[evGW0] Mg9Sb2AsN3 (Cmmm, orthorhombic): calculated band gap = 2.01 eV
[r²SCAN] W3VC4 (P6_3/mmc, hexagonal): formation energy = -0.23 eV per atom
[r²SCAN] CsSc8Te10 (Pmm2): density = 4.94 g/cm³, energy above competing phases = 5 meV/atom, cohesive energy = 4.35 eV/atom, states at Fermi level = 0.32 per eV per atom
[the study of adsorption in BEEF-vdW (on RPBE's structures)] Ti2CN (P4/nmm, tetragonal), (001)-oriented surface, slab: large: spread of the adsorption energy of H over BEEF-vdW's ensemble = 0.13 eV
[r²SCAN] RbHf5N6 (P-3m1), face: (0 1 4): share of the equilibrium shape on its main form of face = 66 %, elongation of the equilibrium shape = 1, sphericity of the equilibrium shape = 0.61, formation energy of a 5 nm particle = -1.603 eV per atom, share of the equilibrium shape on {014} = 34 %
[PBEsol] AlIr2Ta2Sb (I-42d, tetragonal): formation energy = -0.57 eV per atom
[r²SCAN] Lu2Si2O7 (lutetium pyrosilicate) (C2/m, monoclinic), neutral vacancy on the O sublattice (VO), O-rich: formation energy = 5.95 eV
[r²SCAN] SrIrAs (P213): shear modulus = 25 GPa, Young's modulus = 70 GPa